DFT results

formula & symmetry & theory & result \\
\hline
NbPtZn & P63/mmc & r²SCAN & plasma frequency 5.06 eV; rms Fermi velocity 7.01 ×10⁵ m/s; resistivity times mean free path 14.4 ×10⁻¹⁶ Ω m²; lowest plasma frequency 3.71 eV; highest plasma frequency 7.03 eV; resistivity times mean free path along best axis 9.47 ×10⁻¹⁶ Ω m² \\
CuPt-ordered In$_{2}$SbAs & R3m & r2SCAN+rVV10 & states at the Fermi level per eV per atom of its element (In 5s) 0.00; states at the Fermi level per eV per atom of its element (In 5p) 0.003; states at the Fermi level per eV per atom of its element (Sb 5s) 0.00; states at the Fermi level per eV per atom of its element (Sb 5p) 0.029; states at the Fermi level per eV per atom of its element (As 4s) 0.00; states at the Fermi level per eV per atom of its element (As 4p) 0.007 \\